Computed values

(100) surface of TiN, initially bare, where 8.4 N per nm² are each replaced by 3 F, recoil ejection of F from the surface, primary knock-on atom F in the topmost position, 1 F–Ti bond to the slab, directed along the normal toward vacuum, 0.71 nm² cell, 0 K; r2SCAN molecular dynamics (remark: not checked against measurements; the fragment may still share charge with the slab where its flight was stopped; from the kinematics of one elastic head-on hit from behind, so not a sputtering threshold); lowest helium-ion bombardment energy capable of producing the threshold recoil 12.8 eV; lowest neon-ion bombardment energy capable of producing the threshold recoil 7.39 eV; lowest argon-ion bombardment energy capable of producing the threshold recoil 8.45 eV; lowest krypton-ion bombardment energy capable of producing the threshold recoil 12.3 eV; lowest xenon-ion bombardment energy capable of producing the threshold recoil 16.7 eV; threshold electron energy for knock-on ejection 60.4 keV